First-principles data

wolframite-type NiMoO4(001) surface (space group P2/c), slab thickness = 7.3 Å; GGA-PBEsol (remark: not the ground state); mean distance to the nearest neighbour 1.834 Å; distance between the film's outermost nuclei 6.507 Å; shortest distance between two atoms 1.753 Å
orthorhombic Pt3In2Sb(010) surface (space group Cmcm), slab thickness = 7.1 Å; r²SCAN; mean distance to the nearest neighbour 2.669 Å; distance between the film's outermost nuclei 5.819 Å; shortest distance between two atoms 2.632 Å
La5Se4S (space group I4/mmm), (110) surface, 9.0 Å film; r²SCAN; mean distance to the nearest neighbour 2.932 Å; distance between the film's outermost nuclei 6.435 Å; shortest distance between two atoms 2.761 Å
monoclinic ordered PbSe0.5Te0.5(110) surface (space group P2/m), slab thickness = 11.5 Å; HSE; mean distance to the nearest neighbour 2.941 Å; distance between the film's outermost nuclei 10.55 Å; shortest distance between two atoms 2.776 Å
Ti2Nb3N5 (space group C2/m), (010) surface, 4.3 Å film; r²SCAN; mean distance to the nearest neighbour 2.082 Å; distance between the film's outermost nuclei 2.490 Å; shortest distance between two atoms 2.048 Å
trigonal PdAuSnSb(11-20) surface (space group P3m1), slab thickness = 8.4 Å; r²SCAN; mean distance to the nearest neighbour 2.695 Å; distance between the film's outermost nuclei 6.517 Å; shortest distance between two atoms 2.636 Å
orthorhombic Ag2HgGeS2Se2(110) surface (space group Fmm2), slab thickness = 14.4 Å; HSE; mean distance to the nearest neighbour 2.368 Å; distance between the film's outermost nuclei 15.19 Å; shortest distance between two atoms 2.169 Å
tetragonal Hf4Ru5Sn(110) surface (space group P4/mmm), slab thickness = 9.1 Å; r²SCAN; mean distance to the nearest neighbour 2.696 Å; distance between the film's outermost nuclei 7.539 Å; shortest distance between two atoms 2.624 Å
rhombohedral Sc4Cu2ZnAl(11-20) surface (space group R-3m), slab thickness = 11.6 Å; r²SCAN; mean distance to the nearest neighbour 2.750 Å; distance between the film's outermost nuclei 9.718 Å; shortest distance between two atoms 2.601 Å
tetragonal CaAg3In(100) surface (space group I4mm), slab thickness = 10.3 Å; r²SCAN; mean distance to the nearest neighbour 2.830 Å; distance between the film's outermost nuclei 8.650 Å; shortest distance between two atoms 2.668 Å
orthorhombic TlCdBr3(001) surface (space group Pnma), slab thickness = 15.2 Å; HSE; mean distance to the nearest neighbour 2.846 Å; distance between the film's outermost nuclei 14.30 Å; shortest distance between two atoms 2.666 Å
orthorhombic Cd3Zn2Se2Te3(010) surface (space group Imm2), slab thickness = 8.7 Å; HSE; mean distance to the nearest neighbour 2.619 Å; distance between the film's outermost nuclei 7.513 Å; shortest distance between two atoms 2.423 Å
L12 ScRh3(311) surface, slab thickness = 5.8 Å; r²SCAN; mean distance to the nearest neighbour 2.631 Å; distance between the film's outermost nuclei 4.452 Å; shortest distance between two atoms 2.580 Å
tetragonal Sc5Co4Pd(110) surface (space group P4/mmm), slab thickness = 4.3 Å; r²SCAN; mean distance to the nearest neighbour 2.428 Å; distance between the film's outermost nuclei 2.463 Å; shortest distance between two atoms 2.377 Å
orthorhombic BaMgS2(001) surface (space group Pnma), slab thickness = 13.8 Å; HSE; mean distance to the nearest neighbour 2.599 Å; distance between the film's outermost nuclei 12.26 Å; shortest distance between two atoms 2.366 Å
tetragonal CrNi4(110) surface (space group I4/m), slab thickness = 11.7 Å; r²SCAN; mean distance to the nearest neighbour 2.402 Å; distance between the film's outermost nuclei 10.73 Å; shortest distance between two atoms 2.366 Å
cubic MgLaZnIn(110) surface (space group F-43m), slab thickness = 10.2 Å; r²SCAN; mean distance to the nearest neighbour 3.066 Å; distance between the film's outermost nuclei 8.585 Å; shortest distance between two atoms 3.030 Å
Sc4ZrRu5 (space group P4/mmm), (110) surface, 6.8 Å film; r²SCAN; mean distance to the nearest neighbour 2.720 Å; distance between the film's outermost nuclei 4.543 Å; shortest distance between two atoms 2.693 Å
Ca2MoN3 (space group P-1), (100) surface, 9.8 Å film; HSE; mean distance to the nearest neighbour 2.012 Å; distance between the film's outermost nuclei 8.807 Å; shortest distance between two atoms 1.782 Å
Hf2Pd3Ag (space group P4mm), (110) surface, 4.8 Å film; r²SCAN; mean distance to the nearest neighbour 2.641 Å; distance between the film's outermost nuclei 2.649 Å; shortest distance between two atoms 2.595 Å
tetragonal SrCo4Ge6(001) surface (space group I-42m), slab thickness = 8.5 Å; r²SCAN; mean distance to the nearest neighbour 2.387 Å; distance between the film's outermost nuclei 8.002 Å; shortest distance between two atoms 2.242 Å
rhombohedral LaFe(11-20) surface (space group R-3m), slab thickness = 7.9 Å; GGA-PBEsol; mean distance to the nearest neighbour 2.436 Å; distance between the film's outermost nuclei 6.085 Å; shortest distance between two atoms 2.169 Å
RhPt4 (space group R-3m), (10-11) surface, 4.8 Å film; r²SCAN; mean distance to the nearest neighbour 2.559 Å; distance between the film's outermost nuclei 3.390 Å; shortest distance between two atoms 2.531 Å
TaAuAg, slab model of the (110) surface, ~8 Å thick, outermost Ag replaced by Cd; GGA-PBEsol; mean distance to the nearest neighbour 2.826 Å; height between the outermost atoms 6.422 Å; distance from a replaced site to the nearest atom of the rest of the film 2.893 Å